Computed values

crystal  symmetry  case  theory  remark  result
GdGa$_{0.5}$Sc$_{0.5}$O$_3$  No. 62  random solid solution  r2SCAN  -  alloy mixing energy E$_{mix}$ 7.9 meV/atom; regular-solution interaction parameter 0.157 eV per shared site; total spin moment per atom 0.00 μB per atom; calculated density 7.35 g/cm3; volume in excess of the Vegard's law prediction 0.1 %
BeTeSe (Se content 75.4%)  No. 216  random solid solution  r2SCAN  -  alloy mixing energy E$_{mix}$ 27.6 meV/atom; regular-solution interaction parameter 0.298 eV per shared site; calculated density 4.49 g/cm3; volume in excess of the Vegard's law prediction 0.2 %
Mn0.5Hf0.5CoGe  Pnma  random alloy  r2SCAN  -  alloy mixing energy E$_{mix}$ 26.4 meV/atom; regular-solution interaction parameter 0.316 eV per shared site; total spin moment per atom 0.84 μB per atom; calculated density 9.63 g/cm3; volume in excess of the Vegard's law prediction 1.8 %
CoRhSi  No. 62  random solid solution  r2SCAN  -  alloy mixing energy E$_{mix}$ 23.6 meV/atom; regular-solution interaction parameter 0.142 eV per shared site; total spin moment per atom 0.40 μB per atom; calculated density 8.72 g/cm3; volume in excess of the Vegard's law prediction 2.8 %
In$_{0.5}$Ca$_{0.5}$Te  No. 225  random solid solution  r2SCAN+rVV10  -  alloy mixing energy E$_{mix}$ 68.2 meV/atom; regular-solution interaction parameter 0.545 eV per shared site; calculated density 5.46 g/cm3; volume in excess of the Vegard's law prediction 1.3 %
Cu$_{0.25}$Ag$_{0.75}$GaS$_2$  No. 122  random solid solution  r2SCAN  -  alloy mixing energy E$_{mix}$ 10.6 meV/atom; regular-solution interaction parameter 0.226 eV per shared site; calculated density 4.61 g/cm3; volume in excess of the Vegard's law prediction -0.1 %
B$_{0.967}$Ru$_{0.033}$As  No. 216  random solid solution  r2SCAN  -  alloy mixing energy E$_{mix}$ 39.4 meV/atom; regular-solution interaction parameter 2.443 eV per shared site; total spin moment per atom 0.02 μB per atom; calculated density 5.29 g/cm3; volume in excess of the Vegard's law prediction 0.3 %
Ti$_2$Al$_{0.25}$Ga$_{0.75}$C  No. 194  random solid solution  r2SCAN  -  alloy mixing energy E$_{mix}$ 2.3 meV/atom; regular-solution interaction parameter 0.049 eV per shared site; calculated density 5.06 g/cm3; volume in excess of the Vegard's law prediction 0.0 %
Sn$_{0.489}$Ca$_{0.511}$Te  No. 225  random solid solution  r2SCAN+rVV10  -  alloy mixing energy E$_{mix}$ 30.7 meV/atom; regular-solution interaction parameter 0.246 eV per shared site; calculated density 5.31 g/cm3; volume in excess of the Vegard's law prediction 1.2 %
Cu2ZnSn0.875Ge0.125S4  I-4  random alloy  r2SCAN  -  alloy mixing energy E$_{mix}$ 1.2 meV/atom; regular-solution interaction parameter 0.090 eV per shared site; calculated density 4.58 g/cm3; volume in excess of the Vegard's law prediction 0.0 %
Mo$_{0.923}$Si$_{0.077}$S$_2$  No. 160  random solid solution  r2SCAN+rVV10  -  alloy mixing energy E$_{mix}$ 29.6 meV/atom; regular-solution interaction parameter 1.251 eV per shared site; calculated density 4.71 g/cm3; volume in excess of the Vegard's law prediction 0.9 %
RhAl0.5Zn0.5  Pm-3m  random alloy  r2SCAN  -  alloy mixing energy E$_{mix}$ -55.8 meV/atom; regular-solution interaction parameter -0.446 eV per shared site; calculated density 9.37 g/cm3; volume in excess of the Vegard's law prediction -0.3 %
MnPt$_{0.5}$Rh$_{0.5}$  No. 221  random solid solution  r2SCAN  -  alloy mixing energy E$_{mix}$ 36.7 meV/atom; regular-solution interaction parameter 0.294 eV per shared site; total spin moment per atom 0.00 μB per atom; calculated density 11.69 g/cm3; volume in excess of the Vegard's law prediction 0.6 %
ScPd$_2$Sn$_{0.5}$Al$_{0.5}$  No. 225  random solid solution  r2SCAN  -  alloy mixing energy E$_{mix}$ -2.5 meV/atom; regular-solution interaction parameter -0.041 eV per shared site; calculated density 8.20 g/cm3; volume in excess of the Vegard's law prediction 0.2 %
As2S1.125Se1.875  P21/c  random alloy  r2SCAN+rVV10  -  alloy mixing energy E$_{mix}$ 2.9 meV/atom; regular-solution interaction parameter 0.021 eV per shared site; calculated density 4.39 g/cm3; volume in excess of the Vegard's law prediction 0.3 %
Sn0.967C0.033  Fd-3m  random alloy  r2SCAN  -  alloy mixing energy E$_{mix}$ 103.7 meV/atom; regular-solution interaction parameter 3.219 eV per shared site; calculated density 5.67 g/cm3; volume in excess of the Vegard's law prediction -0.3 %
Cd0.636Ge0.364Se  P63mc  random alloy  r2SCAN+rVV10  The cell didn't keep the structure that is given, since its atoms moved up to 2.4 Å from their sites, so its values are those of a distorted form  alloy mixing energy E$_{mix}$ 21.0 meV/atom; regular-solution interaction parameter 0.182 eV per shared site; calculated density 5.39 g/cm3; volume in excess of the Vegard's law prediction -4.1 %
(Ag$_{0.625}$Cu$_{0.375}$)$_2$ZnSiS$_4$  No. 7  random solid solution  r2SCAN  -  alloy mixing energy E$_{mix}$ 10.9 meV/atom; regular-solution interaction parameter 0.186 eV per shared site; calculated density 4.26 g/cm3; volume in excess of the Vegard's law prediction -0.1 %
In0.75Mn0.25N  P63mc  random alloy  r2SCAN  -  alloy mixing energy E$_{mix}$ 77.8 meV/atom; regular-solution interaction parameter 0.830 eV per shared site; calculated density 6.48 g/cm3; volume in excess of the Vegard's law prediction 1.7 %
Ni0.25Mg0.75PdF6  R-3  random alloy  r2SCAN+U  -  alloy mixing energy E$_{mix}$ 0.3 meV/atom; regular-solution interaction parameter 0.011 eV per shared site; total spin moment per atom 0.06 μB per atom; calculated density 4.41 g/cm3; volume in excess of the Vegard's law prediction -0.1 %
Ba$_{0.5}$Sr$_{0.5}$MoO$_4$  No. 88  random solid solution  r2SCAN  -  alloy mixing energy E$_{mix}$ 6.7 meV/atom; regular-solution interaction parameter 0.162 eV per shared site; calculated density 4.81 g/cm3; volume in excess of the Vegard's law prediction 0.1 %
CaVAlO$_4$  No. 62  random solid solution  r2SCAN+U  -  alloy mixing energy E$_{mix}$ 13.3 meV/atom; regular-solution interaction parameter 0.187 eV per shared site; calculated density 4.31 g/cm3; volume in excess of the Vegard's law prediction 0.2 %
Pt$_2$Si$_{0.75}$Sn$_{2.25}$  No. 194  random solid solution  r2SCAN  -  alloy mixing energy E$_{mix}$ 44.8 meV/atom; regular-solution interaction parameter 0.398 eV per shared site; calculated density 11.12 g/cm3; volume in excess of the Vegard's law prediction 1.0 %
Zr0.25Y0.75B12  Fm-3m  random alloy  r2SCAN  -  alloy mixing energy E$_{mix}$ -2.9 meV/atom; regular-solution interaction parameter -0.201 eV per shared site; calculated density 3.50 g/cm3; volume in excess of the Vegard's law prediction 0.0 %
V3Si0.25Sb0.75  Pm-3n  random alloy  r2SCAN  -  alloy mixing energy E$_{mix}$ 7.1 meV/atom; regular-solution interaction parameter 0.151 eV per shared site; total spin moment per atom 0.00 μB per atom; calculated density 7.30 g/cm3; volume in excess of the Vegard's law prediction 0.3 %
In$_{0.625}$Mo$_{0.375}$N  No. 186  random solid solution  r2SCAN  The cell didn't keep the structure that is given, since its atoms moved up to 1.7 Å from their sites and it was strained by 5%, so its values are those of a distorted form  alloy mixing energy E$_{mix}$ 110.7 meV/atom; regular-solution interaction parameter 0.945 eV per shared site; total spin moment per atom 0.04 μB per atom; calculated density 6.88 g/cm3; volume in excess of the Vegard's law prediction 4.4 %
LuV$_{0.75}$Mn$_{0.25}$O$_3$  No. 62  random solid solution  r2SCAN+U  -  alloy mixing energy E$_{mix}$ 5.6 meV/atom; regular-solution interaction parameter 0.150 eV per shared site; total spin moment per atom 0.50 μB per atom; calculated density 8.30 g/cm3; volume in excess of the Vegard's law prediction 0.3 %
Ni0.7Mg0.3Au2F8  P21/c  random alloy  r2SCAN+U  -  alloy mixing energy E$_{mix}$ 0.1 meV/atom; regular-solution interaction parameter 0.003 eV per shared site; calculated density 6.48 g/cm3; volume in excess of the Vegard's law prediction 0.0 %
GaAs$_{0.964}$N$_{0.036}$  No. 216  random solid solution  r2SCAN  -  alloy mixing energy E$_{mix}$ 29.0 meV/atom; regular-solution interaction parameter 1.655 eV per shared site; calculated density 5.32 g/cm3; volume in excess of the Vegard's law prediction -0.1 %
Ni$_{0.75}$Mg$_{0.25}$PdF$_6$  No. 148  random solid solution  r2SCAN+U  -  alloy mixing energy E$_{mix}$ 0.2 meV/atom; regular-solution interaction parameter 0.011 eV per shared site; total spin moment per atom 0.19 μB per atom; calculated density 4.77 g/cm3; volume in excess of the Vegard's law prediction -0.1 %
W(Te$_{0.3665}$Se$_{0.6335}$)$_2$  No. 194  random solid solution  r2SCAN+rVV10  -  alloy mixing energy E$_{mix}$ 17.4 meV/atom; regular-solution interaction parameter 0.113 eV per shared site; calculated density 9.19 g/cm3; volume in excess of the Vegard's law prediction 1.4 %
Zr$_{2.625}$Rh$_{0.375}$N$_4$  No. 62  random solid solution  r2SCAN  -  alloy mixing energy E$_{mix}$ 47.1 meV/atom; regular-solution interaction parameter 1.004 eV per shared site; total spin moment per atom 0.02 μB per atom; calculated density 6.55 g/cm3; volume in excess of the Vegard's law prediction -0.4 %